Relaxed structures from a DFT study of the gas-phase ligand exchange Ni(C2H5)Cl + Zn(C2H5)2 → Ni(C2H5)2 + Zn(C2H5)Cl

They can include metastable forms and fragments. Learned potentials proposed many of the starting structures.

A free molecule (4 C, 10 H and 1 Ni atoms, singlet), relaxed in ωB97X-D3(BJ):
15
pbc="F F F"
Ni -0.104 0.06 -0.227
C -0.74 0.586 1.437
H -1.137 -0.21 2.079
H -0.107 1.284 2.001
C -1.732 1.221 0.498
H -1.739 2.32 0.493
H -2.76 0.839 0.571
H -1.481 0.988 -0.63
C 1.416 -0.975 0.036
H 2.294 -0.454 0.439
H 1.264 -1.948 0.519
C 1.288 -0.966 -1.464
H 1.081 -1.943 -1.926
H 0.355 -0.342 -1.823
H 2.102 -0.461 -2.004

An intermediate (6 C, 1 Cl, 15 H, 1 Ni and 1 Zn atoms, singlet), relaxed in ωB97X-D3(BJ):
24
pbc="F F F"
Ni -0.588 0.868 1.427
C -1.772 1.693 0.259
H -2.025 1.107 -0.634
H -1.524 2.733 0.007
C -2.661 1.503 1.45
H -2.077 0.994 2.32
H -3.498 0.806 1.305
H -3.011 2.429 1.927
Cl 0.274 -0.441 3.053
Zn 0.644 -1.103 0.844
C 1.012 -2.747 -0.158
H 1.908 -3.214 0.288
H 0.187 -3.453 0.037
C 1.209 -2.571 -1.67
H 0.313 -2.148 -2.154
H 2.046 -1.89 -1.899
H 1.426 -3.529 -2.176
C 1.029 1.075 0.322
H 1.965 0.521 0.584
H 1.211 2.032 0.85
C 0.991 1.291 -1.193
H 1.963 1.645 -1.579
H 0.744 0.365 -1.736
H 0.234 2.037 -1.472

An intermediate (6 C, 1 Cl, 15 H, 1 Ni and 1 Zn atoms, singlet), relaxed in ωB97X-D3(BJ):
24
pbc="F F F"
Ni -0.867 1.047 0.588
C -2.659 1.597 0.429
H -3.022 2.132 1.315
H -3.334 0.801 0.096
C -1.977 2.392 -0.612
H -0.813 2.116 -0.646
H -1.925 3.476 -0.442
H -2.251 2.168 -1.652
Cl -1.172 -0.535 2.059
Zn 0.578 -0.922 0.481
C 1.178 -2.671 -0.173
H 1.368 -2.605 -1.259
H 2.159 -2.897 0.282
C 0.188 -3.807 0.124
H -0.001 -3.91 1.205
H -0.793 -3.627 -0.349
H 0.549 -4.785 -0.24
C 1.245 1.099 0.518
H 1.959 0.605 1.216
H 0.984 1.998 1.116
C 2.002 1.503 -0.755
H 2.908 2.096 -0.538
H 2.322 0.622 -1.335
H 1.372 2.106 -1.429

The reactants' complex (6 C, 1 Cl, 15 H, 1 Ni and 1 Zn atoms, singlet), relaxed in ωB97X-D3(BJ):
24
pbc="F F F"
Ni -0.76 1.584 0.175
C -2.324 2.29 -0.531
H -3.227 1.861 -0.082
H -2.34 2.281 -1.627
C -1.724 3.472 0.134
H -0.695 3.174 0.643
H -2.273 3.866 1
H -1.395 4.282 -0.531
Cl -1.028 -0.414 -0.523
Zn 1.046 -1.648 0.332
C 0.752 -3.488 -0.31
H 0.024 -3.967 0.372
H 1.683 -4.072 -0.195
C 0.244 -3.596 -1.755
H -0.702 -3.048 -1.895
H 0.964 -3.17 -2.476
H 0.063 -4.641 -2.065
C 1.979 -0.16 1.268
H 2.992 -0.055 0.84
H 2.138 -0.452 2.321
C 1.286 1.201 1.233
H 1.191 1.552 0.175
H 1.815 2.016 1.757
H 0.29 1.132 1.741

An intermediate (6 C, 1 Cl, 15 H, 1 Ni and 1 Zn atoms, singlet), relaxed in ωB97X-D3(BJ):
24
pbc="F F F"
Ni -0.907 0.342 -1.06
C -2.272 -0.307 0.016
H -2.584 -1.337 -0.207
H -2.135 -0.15 1.093
C -3.006 0.777 -0.719
H -2.298 1.325 -1.463
H -3.359 1.609 -0.094
H -3.809 0.43 -1.384
Cl 0.475 1.711 -2.222
Zn 1.152 1.063 -0.106
C 2.264 1.534 1.436
H 3.299 1.694 1.086
H 1.929 2.51 1.828
C 2.236 0.475 2.547
H 2.872 0.753 3.406
H 1.216 0.319 2.937
H 2.591 -0.506 2.188
C 0.358 -1.089 -0.618
H 1.464 -0.94 -0.55
H 0.099 -1.631 0.303
C 0.145 -1.97 -1.859
H -0.905 -2.29 -1.954
H 0.414 -1.436 -2.785
H 0.761 -2.886 -1.818
